Crystal  Space group  System  Theory  Remark  Result
Ni2OTe  P3m1  -  PBE  -  density of electronic states g(E) within roughly 0.2 eV on either side of the Fermi level 0.915 states/eV per atom; Fermi-surface average of vF 3.121 10⁵ m/s
Ti2YScO6  P3m1  -  PBE  -  density of electronic states g(E) within roughly 0.2 eV on either side of the Fermi level 0.409 states/eV per atom; spin polarization ratio near the Fermi energy 93.25 %; maximum spin magnetic moment on a single atom 0.910 μ_B
ordered Ti0.5Zr0.5N  P4/mmm  -  PBE  -  density of electronic states g(E) within roughly 0.2 eV on either side of the Fermi level 0.426 states/eV per atom; Fermi-surface average of vF 7.185 10⁵ m/s
CSi3  R-3m  -  PBE  -  density of electronic states g(E) within roughly 0.2 eV on either side of the Fermi level 0.204 states/eV per atom
4H-Ag  -  under uniaxial strain of +1.5% in the [1-100] direction, other dimensions fixed  SCC-DFTB (tight binding)  -  density of electronic states g(E) within roughly 0.2 eV on either side of the Fermi level 0.349 states/eV per atom; Fermi-surface average of vF 11.25 10⁵ m/s; total energy per atom referenced to zero strain 1.808 meV atom⁻¹; tension-positive uniaxial stress 1.957 GPa
Ga2NAs  R3m  -  PBE  -  density of electronic states g(E) within roughly 0.2 eV on either side of the Fermi level 0.143 states/eV per atom
Ta2Mo  P-3m1  -  r2SCAN  -  density of electronic states g(E) within roughly 0.2 eV on either side of the Fermi level 0.889 states/eV per atom
AlCu3Ag4  Pmm2  -  PBE  -  density of electronic states g(E) within roughly 0.2 eV on either side of the Fermi level 0.291 states/eV per atom
Al4NiPt3  R3  -  r2SCAN  -  density of electronic states g(E) within roughly 0.2 eV on either side of the Fermi level 0.179 states/eV per atom
BVO4  Cmmm  at p = 15 GPa  PBE  -  density of electronic states g(E) within roughly 0.2 eV on either side of the Fermi level 0.131 states/eV per atom
inverse Heusler CoMn2Ge  -  -  PBE  doubtful  density of electronic states g(E) within roughly 0.2 eV on either side of the Fermi level 0.809 states/eV per atom; Fermi-surface average of vF 1.269 10⁵ m/s; spin polarization ratio near the Fermi energy 96.89 %; maximum spin magnetic moment on a single atom 2.806 μ_B
MoN  P63/mmc  +2.4% uniaxial strain along [0001]  LDA  doubtful: the average over energy may be far from the value at the Fermi level itself, and can even change the other way  density of electronic states g(E) within roughly 0.2 eV on either side of the Fermi level 0.411 states/eV per atom
WHfCSi  R3m  under uniaxial strain of +2% in the [1-100] direction, other dimensions fixed  PBEsol  -  density of electronic states g(E) within roughly 0.2 eV on either side of the Fermi level 0.370 states/eV per atom; Fermi-surface average of vF 3.839 10⁵ m/s; total energy per atom referenced to zero strain 5.000 meV atom⁻¹; tension-positive uniaxial stress 5.661 GPa
CoBr2  -  two-dimensional crystal, keeping the CoCl2 lattice  LDA  -  density of electronic states g(E) within roughly 0.2 eV on either side of the Fermi level 1.913 states/eV per atom; spin polarization ratio near the Fermi energy -65.47 %; maximum spin magnetic moment on a single atom 2.175 μ_B
PtNbSSe3  P3m1  -  PBE+D3(BJ)  -  density of electronic states g(E) within roughly 0.2 eV on either side of the Fermi level 0.483 states/eV per atom
InBSBr4  F-43m  -  r2SCAN  -  density of electronic states g(E) within roughly 0.2 eV on either side of the Fermi level 1.882 states/eV per atom
SnPbGeSe4  -  two-dimensional crystal  WC  -  density of electronic states g(E) within roughly 0.2 eV on either side of the Fermi level 0.381 states/eV per atom
PbSi3C2Ge2  Cm  -  LAK  -  density of electronic states g(E) within roughly 0.2 eV on either side of the Fermi level 0.218 states/eV per atom
γ′-Co3Ti  -  -  SCAN  doubtful  density of electronic states g(E) within roughly 0.2 eV on either side of the Fermi level 0.474 states/eV per atom; Fermi-surface average of vF 3.247 10⁵ m/s; spin polarization ratio near the Fermi energy -87.94 %; maximum spin magnetic moment on a single atom 1.283 μ_B
Ti2MoPtSi4  Pm  +3% biaxial strain in the (001) plane, other dimensions held  r2SCAN  -  density of electronic states g(E) within roughly 0.2 eV on either side of the Fermi level 0.626 states/eV per atom; mean in-plane stress σ∥ (positive = tensile) 10.03 GPa
Al5Rh4Co  P4/m  -  r2SCAN  -  density of electronic states g(E) within roughly 0.2 eV on either side of the Fermi level 0.274 states/eV per atom
WVS2Se2  -  two-dimensional crystal, +2% in-plane uniaxial strain perpendicular to the shortest lattice vector  PBE  -  density of electronic states g(E) within roughly 0.2 eV on either side of the Fermi level 0.551 states/eV per atom
GeSn2C3  P3m1  -  LDA  -  density of electronic states g(E) within roughly 0.2 eV on either side of the Fermi level 0.203 states/eV per atom
CoRh  R-3m  under biaxial strain of +3.6% in the (11-20) plane, other dimensions fixed  LAK  -  density of electronic states g(E) within roughly 0.2 eV on either side of the Fermi level 0.805 states/eV per atom; Fermi-surface average of vF 4.735 10⁵ m/s; spin polarization ratio near the Fermi energy -58.12 %; maximum spin magnetic moment on a single atom 2.223 μ_B
ordered Ta0.4Nb0.6C  R-3m  +1% biaxial strain parallel to (0001)  LAK  -  density of electronic states g(E) within roughly 0.2 eV on either side of the Fermi level 0.361 states/eV per atom
Sr2GaAl2Ge  Pmm2  -  PBE  -  density of electronic states g(E) within roughly 0.2 eV on either side of the Fermi level 0.351 states/eV per atom
Sn2Ni3Mn3  Pm  -  LDA  -  density of electronic states g(E) within roughly 0.2 eV on either side of the Fermi level 0.791 states/eV per atom; spin polarization ratio near the Fermi energy -2.55 %; maximum spin magnetic moment on a single atom 3.288 μ_B
Ni3PdGe4  Pm  -  PBE  -  density of electronic states g(E) within roughly 0.2 eV on either side of the Fermi level 0.287 states/eV per atom
Hf2SSe2Te  P3m1  at p = 0.5 GPa  r2SCAN+rVV10  -  density of electronic states g(E) within roughly 0.2 eV on either side of the Fermi level 0.167 states/eV per atom
Ta2NbTi2C5  R3m  under biaxial strain of +1% in the (10-10) plane, other dimensions fixed  PBE  -  density of electronic states g(E) within roughly 0.2 eV on either side of the Fermi level 0.316 states/eV per atom; total energy per atom referenced to zero strain 4.531 meV atom⁻¹; mean in-plane stress σ∥ (positive = tensile) 6.704 GPa
FeScLa2O6  P4/mmm  -  LDA  -  density of electronic states g(E) within roughly 0.2 eV on either side of the Fermi level 0.425 states/eV per atom; spin polarization ratio near the Fermi energy -77.66 %
Fe3Ni  Pm-3m  on the lattice of Fe3Pt  PBE  -  density of electronic states g(E) within roughly 0.2 eV on either side of the Fermi level 1.237 states/eV per atom; Fermi-surface average of vF 2.525 10⁵ m/s; spin polarization ratio near the Fermi energy -77.14 %; maximum spin magnetic moment on a single atom 2.798 μ_B